Computed values

A neutral Sb vacancy in Sc4SnC2Sb (P-6m2) (32-atom cell, from the pure elements) was studied in PET-MAD-S 1.6 (machine-learned potential), where its defect formation enthalpy ΔH$_{f}$ equals 1.53 eV. A neutral Sc-on-Rh antisite in Sc3RhGa2 (P4/mmm) (24-atom cell, from the pure elements) was studied in hybrid DFT (HSE06) (remark: doubtful: it includes the strain energy of another functional's geometry), where its defect formation enthalpy ΔH$_{f}$ equals 3.43 eV.